formula  system  theory  remark  result
bare (0001) face of ruthenium  reaction [C5H7O2]* + HfCp2Cl2 → Cl* + [C5H7O2]Hf(C5H5)2Cl* (HfCp2Cl2 = dichlorobis(cyclopentadienyl)hafnium) at a full inhibitor layer of acetylacetone (enol) (bound by Hacac → C5H7O2* + ½ H2; 2.5 per nm²), 1.57 nm² supercell  optB88-vdW//r²SCAN+rVV10  not checked against measurements; an unconfirmed saddle  apparent activation energy relative to the separated reactants -0.03 eV; energy barrier with respect to the adsorbed state 1.09 eV
TiN(111), with a full layer of O in the places of the next N, and H on one O in three, carrying the product of O-H* + MoCl5 → O-MoCl4* + HCl  reaction MoCl4* + H2 → MoHCl3* + HCl, 0.93 nm² supercell  r²SCAN+rVV10  not checked against measurements; a higher saddle may lie on the way; an unconfirmed saddle; the precursor's own reaction is doubtful  apparent activation energy relative to the separated reactants 0.86 eV
amorphous SiO2 surface bearing 4.1 OH groups per nm²  reaction O-[C4H12NSi]* + Zr(NMe2)4 → O-Zr(NMe2)3* + [C4H12NSi]NMe2 (Zr(NMe2)4 = tetrakis(dimethylamido)zirconium) at a full inhibitor layer of bis(dimethylamino)dimethylsilane (bound by SiMe2(NMe2)2 + H* → SiC4H12N* + C2H7N; 2.1 per nm²), less one molecule per cell,, 1.45 nm² supercell  rev-vdW-DF2//r²SCAN+rVV10  not checked against measurements; one patch of a glass that a learned potential made; the reference layer relaxed to a lower form; the slab has a lower form  apparent activation energy relative to the separated reactants 0.75 eV; energy barrier with respect to the adsorbed state 1.44 eV; ΔE, separated reactants → adsorbed products -0.71 eV; reaction energy including product desorption, relative to the separated reactants -0.31 eV
bare (110) face of tungsten  reaction [CH2O]* + Hf(NMe2)4 → NMe2* + [CH2O]Hf(NMe2)3* (Hf(NMe2)4 = tetrakis(dimethylamido)hafnium) at a full inhibitor layer of trimethoxy(propyl)silane (bound by Si(nPr)(OMe)3 → SiC5H13O2* + CH2O* + ½ H2; 2.0 per nm²), 1.48 nm² supercell  rev-vdW-DF2//r²SCAN+rVV10  not checked against measurements; an unconfirmed saddle  apparent activation energy relative to the separated reactants 1.61 eV; energy barrier with respect to the adsorbed state 2.35 eV
amorphous HfO2 surface bearing 6.7 OH groups per nm²  reaction O-[C3H9Si]* + HfCp2Me2 → O-Hf(C5H5)2Me* + [C3H9Si]Me (HfCp2Me2 = bis(cyclopentadienyl)dimethylhafnium) at a full inhibitor layer of (dimethylamino)trimethylsilane (bound by SiMe3(NMe2) + H* → SiC3H9* + C2H7N; 2.5 per nm²), 1.19 nm² supercell  rev-vdW-DF2//r²SCAN+rVV10  not checked against measurements; from a constrained structure, not a true saddle; one patch of a glass that a learned potential made  apparent activation energy relative to the separated reactants 3.12 eV; energy barrier with respect to the adsorbed state 3.78 eV
amorphous Al2O3 with 7.2 OH per nm²  reaction [C8H17S]* + Mo(CO)6 → [C8H17S]Mo(CO)5* + CO at a full inhibitor layer of 1-octanethiol (bound by OctSH + OH* → C8H17S* + H2O; 4.5 per nm²), 1.11 nm² cell  HSE06-D3(BJ)//r²SCAN+rVV10  not checked against measurements; a higher saddle may lie on the way; an unconfirmed saddle; one patch of a glass that a learned potential made; the slab has a lower form  apparent activation energy relative to the separated reactants 2.15 eV; energy barrier with respect to the adsorbed state 2.59 eV
a-Si3N4 with 4.3 NH2/nm² and 4.3 NH/nm²  reaction Ru(tmm)(CO)3 → Ru(tmm)(CO)2* + CO (Ru(tmm)(CO)3 = tricarbonyl(trimethylenemethane)ruthenium) at a full inhibitor layer of hexafluoroacetylacetone (enol) (bound by Hhfac + NH2* → C5HO2F6* + NH3; 1.7 per nm²), less one molecule per cell,, 1.16 nm² supercell  r²SCAN+rVV10  not checked against measurements; an unconfirmed saddle; its edge-sharing tetrahedra may be unusually reactive; one patch of a glass that a learned potential made; the slab has a lower form  apparent activation energy relative to the separated reactants 1.09 eV; energy barrier with respect to the adsorbed state 1.86 eV; transition-state destabilization by the inhibitor (positive if raised), inhibited minus uninhibited surface at their respective best sites 0.17 eV
hydrogenated a-SiC containing 42 atom % H (Si40C44H60 supercell)  reaction Si-Si + HF → Si-F + H-Si of one molecule with one Si-Si bond, single site chosen for a low-energy TS: bond length 2.47 Å, Si under attack bound to 3 C and 1 Si, departing Si bound to 3 C and 1 Si with angles of 101°, 110° and 119° to that bond  PBE0-D3(BJ) on r²SCAN+rVV10 geometries  barely checked against measurements; the glass is a bond-switching model; other bonds change too; probably about 0.2 eV too low, to judge by coupled cluster on molecules  energy of the transition state with respect to the separated reactants (free molecule and glass) 1.12 eV; barrier height from the molecule's lowest-energy configuration adjacent to the bond 0.80 eV